Calculated properties

The reaction O-H* + Ta(NtBu)(NEt2)3 → O-Ta(NtBu)(NEt2)2* + HNEt2 (first ligand exchange) on hydroxylated hexagonal La$_{2}$O$_{3}$(0001) surface with 10.0 OH/nm² (1.20 nm² supercell) was studied in r²SCAN+rVV10 (remark: crowded by its periodic images), where its H-N distance at the transition state (a bond that the reaction forms) equals 1.26 Å, its Ta-O distance at the transition state (a bond that the reaction forms) equals 2.08 Å, its O-H distance at the transition state (a bond that the reaction breaks) equals 1.28 Å, its Ta-N distance at the transition state (a bond that the reaction breaks) equals 2.29 Å and its lower bound on the transition state's imaginary frequency equals 978 cm-1.
Within r²SCAN+rVV10, the reaction NH2* → NH* + H* (decomposition of an adsorbed fragment; the group's H moves to a surface N atom that is three or more bonds from its site, and its N atom bonds to a surface Ga atom that is two bonds from its site) at two bonded surface atoms (Ga-NH2 and N-H) on otherwise clean GaN(11-20) surface (1.14 nm² supercell) is found to have a H-N distance at the transition state (a bond that the reaction forms) of 1.15 Å, a N-Ga distance at the transition state (a bond that the reaction forms) of 2.26 Å, a N-H distance at the transition state (a bond that the reaction breaks) of 1.49 Å and a lower bound on the transition state's imaginary frequency of 702 cm-1.
The reaction O-Ta(NMe2)4* + H2O → O-Ta(NMe2)3(OH)* + HNMe2 (co-reactant's ligand exchange; following O-H* + Ta(NMe2)5 → O-Ta(NMe2)4* + HNMe2; the grafted Ta is bonded to two O of the surface) on OH-covered a-InGaZnO$_{4}$ with 6.9 OH nm⁻² (1.16 nm² supercell) was studied in r²SCAN+rVV10 (remark: one patch of a glass that a learned potential made), where its H-N distance at the transition state (a bond that the reaction forms) equals 1.39 Å, its Ta-O distance at the transition state (a bond that the reaction forms) equals 2.62 Å, its O-H distance at the transition state (a bond that the reaction breaks) equals 1.11 Å, its Ta-N distance at the transition state (a bond that the reaction breaks) equals 2.25 Å and its lower bound on the transition state's imaginary frequency equals 307 cm-1.
Within r²SCAN+rVV10, the reaction O-H* + O-Sn(NMe2)3* → (O)2Sn(NMe2)2* + HNMe2 (later ligand exchange; following O-H* + Sn(NMe2)4 → O-Sn(NMe2)3* + HNMe2; the grafted Sn is bonded to one O of the surface) on hydroxylated bixbyite In2O3(111), with 3.4 bridging OH per nm² (1.78 nm² cell) (remark: the saddle covers only a later part of the step) is found to have a H-N distance at the transition state (a bond that the reaction forms) of 1.02 Å, a Sn-O distance at the transition state (a bond that the reaction forms) of 2.53 Å, a O-H distance at the transition state (a bond that the reaction breaks) of 3.92 Å, a In-N distance at the transition state (a bond that the reaction breaks) of 5.59 Å, a Sn-N distance at the transition state (a bond that the reaction breaks) of 2.40 Å and a lower bound on the transition state's imaginary frequency of 67 cm-1.
Within r²SCAN+rVV10, the reaction Si-H* + SiH(NMe2)3 → Si-SiH(NMe2)2* + HNMe2 (ligand exchange on a hydrogen-ended surface) on Si$_{0.5}$Ge$_{0.5}$(100)(2×1)-H with all dimer atoms singly H-terminated (1.22 nm² supercell) (remark: one random arrangement of the alloy) is found to have a H-N distance at the transition state (a bond that the reaction forms) of 1.02 Å, a Si-Si distance at the transition state (a bond that the reaction forms) of 2.74 Å, a Si-H distance at the transition state (a bond that the reaction breaks) of 2.53 Å, a Si-N distance at the transition state (a bond that the reaction breaks) of 2.00 Å and a lower bound on the transition state's imaginary frequency of 45 cm-1.
The reaction Si-H* + ZrCp(NMe2)3 → Si-Zr(C5H5)(NMe2)2* + HNMe2 (ligand exchange on a hydrogen-ended surface) on Si(100)-(2×1), with one H on each dimer atom (1.18 nm² cell) was studied in r²SCAN+rVV10, where its H-N distance at the transition state (a bond that the reaction forms) equals 1.35 Å, its Zr-Si distance at the transition state (a bond that the reaction forms) equals 4.54 Å, its Si-H distance at the transition state (a bond that the reaction breaks) equals 1.81 Å, its Zr-N distance at the transition state (a bond that the reaction breaks) equals 2.20 Å and its lower bound on the transition state's imaginary frequency equals 975 cm-1.
Within r²SCAN+rVV10, the reaction O-Hf(NEtMe)3* + tBuOH → O-Hf(NEtMe)2(OtBu)* + HNEtMe (co-reactant's ligand exchange; following O-H* + Hf(NEtMe)4 → O-Hf(NEtMe)3* + HNEtMe; the grafted Hf is bonded to one O and one OH of the surface) on α-cristobalite SiO$_{2}$(101) surface with a single-silanol density of 4.9 nm⁻² (1.63 nm² supercell) is found to have a H-N distance at the transition state (a bond that the reaction forms) of 1.55 Å, a Hf-O distance at the transition state (a bond that the reaction forms) of 2.32 Å, a O-H distance at the transition state (a bond that the reaction breaks) of 1.06 Å, a Hf-N distance at the transition state (a bond that the reaction breaks) of 2.14 Å and a lower bound on the transition state's imaginary frequency of 48 cm-1.
Within r²SCAN+rVV10, the reaction N-H* + Hf(NMe2)4 → N-Hf(NMe2)3* + HNMe2 (first ligand exchange) on aminated monoclinic HfO2(001), with 3.8 bridging NH2 and 3.8 bridging OH per nm² (1.06 nm² cell) is found to have a H-N distance at the transition state (a bond that the reaction forms) of 1.35 Å, a Hf-N distance at the transition state (a bond that the reaction forms) of 2.39 Å, a N-H distance at the transition state (a bond that the reaction breaks) of 1.25 Å, a Hf-N distance at the transition state (a bond that the reaction breaks) of 2.21 Å and a lower bound on the transition state's imaginary frequency of 982 cm-1.
The reaction N-H* + Hf(NMe2)4 → N-Hf(NMe2)3* + HNMe2 (first ligand exchange) on amorphous Si3N4 with 4.3 NH2 and 4.3 NH per nm² (1.16 nm² supercell) was studied in r²SCAN+rVV10 (remark: one patch of a glass that a learned potential made), where its H-N distance at the transition state (a bond that the reaction forms) equals 1.33 Å, its Hf-N distance at the transition state (a bond that the reaction forms) equals 2.37 Å, its N-H distance at the transition state (a bond that the reaction breaks) equals 1.27 Å, its Hf-N distance at the transition state (a bond that the reaction breaks) equals 2.23 Å and its lower bound on the transition state's imaginary frequency equals 1086 cm-1.
Within r²SCAN+rVV10, the reaction C6H6N* + H2 → aniline + H* at a full inhibitor layer of aniline (bound by aniline → C6H6N* + ½ H2; 2.0 per nm²) on bare (110) face of tungsten (surface cell area 1.48 nm²) (remark: the saddle covers only part of the step) is found to have a H-N distance at the transition state (a bond that the reaction forms) of 1.38 Å, a H-H distance at the transition state (a bond that the reaction breaks) of 2.52 Å, a N-W distance at the transition state (a bond that the reaction breaks, shorter of two) of 2.30 Å, a N-W distance at the transition state (a bond that the reaction breaks, longer of two) of 3.22 Å, a C-W distance at the transition state (a bond that the reaction breaks, shortest of 10) of 2.18 Å and a C-W distance at the transition state (a bond that the reaction breaks, longest of 10) of 3.34 Å.
Within r²SCAN+rVV10, the reaction N-H* + Sn(NMe2)4 → N-Sn(NMe2)3* + HNMe2 (first ligand exchange) on AlN(10-10) with Al-NH$_{2}$ and N-H surface groups, one on each top Al and N atom (0.93 nm² supercell) (remark: crowded by its periodic images) is found to have a H-N distance at the transition state (a bond that the reaction forms) of 1.42 Å, a Sn-N distance at the transition state (a bond that the reaction forms) of 2.25 Å, a N-H distance at the transition state (a bond that the reaction breaks) of 1.28 Å, a Sn-N distance at the transition state (a bond that the reaction breaks) of 2.27 Å and a lower bound on the transition state's imaginary frequency of 1131 cm-1.
The reaction aniline → NHPh* + H* (dissociative adsorption) on Co(0001) surface, no adsorbates or surface termination groups (0.84 nm² supercell) was studied in r²SCAN+rVV10, where its H-N distance at the transition state (a bond that the reaction breaks) equals 1.51 Å and its lower bound on the transition state's imaginary frequency equals 1161 cm-1.
The reaction aniline → C6H6N* + H* (by C-H scission, with the H going to the surface's N) on pristine TiN(100) (surface cell area 1.16 nm²) was studied in r²SCAN+rVV10, where its H-N distance at the transition state (a bond that the reaction forms) equals 1.22 Å, its C-H distance at the transition state (a bond that the reaction breaks) equals 1.53 Å and its lower bound on the transition state's imaginary frequency equals 1024 cm-1.
The reaction O-H* + SiMe3(NMe2) → O-SiMe3* + HNMe2 (SiMe3(NMe2) = (dimethylamino)trimethylsilane) on Cu2O(100) with 5.6 bridging OH per nm² (a model of copper's native oxide) (1.43 nm² cell) was studied in r²SCAN+rVV10, where its H-N distance at the transition state (a bond that the reaction forms) equals 1.05 Å, its Si-O distance at the transition state (a bond that the reaction forms) equals 2.33 Å, its O-H distance at the transition state (a bond that the reaction breaks) equals 1.71 Å, its Si-N distance at the transition state (a bond that the reaction breaks) equals 1.90 Å, its lower bound on the transition state's imaginary frequency equals 105 cm-1 and its zero-point correction to the transition-state energy (relative to the separated reactants) equals 0.08 eV.
The reaction O-H* + Hf(NEtMe)4 → O-Hf(NEtMe)3* + HNEtMe (first ligand exchange) on hydroxylated monoclinic ZrO2(-111), with 2.3 terminal OH, 2.3 bridging OH and 2.3 H2O per nm² (1.33 nm² supercell) was studied in r²SCAN+rVV10 (remark: the saddle covers only a later part of the step), where its H-N distance at the transition state (a bond that the reaction forms) equals 1.04 Å, its Hf-O distance at the transition state (a bond that the reaction forms) equals 3.21 Å, its O-H distance at the transition state (a bond that the reaction breaks) equals 1.67 Å, its Hf-N distance at the transition state (a bond that the reaction breaks) equals 2.32 Å and its lower bound on the transition state's imaginary frequency equals 33 cm-1.
Within r²SCAN+rVV10, the reaction C6H4N3* + H* → benzotriazole at a full inhibitor layer of benzotriazole (bound by benzotriazole + OH* → C6H4N3* + H2O; 3.6 per nm²) on amorphous Al$_{2}$O$_{3}$ film surface with an areal OH density of 7.2/nm² (surface cell area 1.11 nm²) (remark: one patch of a glass that a learned potential made; other bonds change too; the slab has a lower form) is found to have a H-N distance at the transition state (a bond that the reaction forms) of 1.28 Å, a O-H distance at the transition state (a bond that the reaction breaks) of 1.20 Å, a N-Al distance at the transition state (a bond that the reaction breaks) of 2.02 Å, a lower bound on the transition state's imaginary frequency of 670 cm-1 and a zero-point correction to the activation barrier of -0.11 eV.